When trigonal Pb₃HfZr₂O₉ (#156) (+3% isotropic strain within the (0001) plane) is calculated with LDA, the mean electron mass is 0.37 electron masses. When rhombohedral Ca₃NiTiO₆ (#167) is calculated with r²SCAN, the largest spin moment on one atom is 1.620 μB. When CaB2I8 (P-3m1) is calculated with PBE+D3(BJ), the energy of formation is -0.58 eV per atom. When NbSnS4 (P-3m1) is calculated with PBE+D3(BJ), the density is 4.613 g/cm³, the mean distance to the nearest neighbour is 2.522 Å, the lattice constant a is 3.507 Å, the lattice constant c is 11.48 Å and the mean distance from the Nb site to its 6 nearest neighbours is 2.503 Å.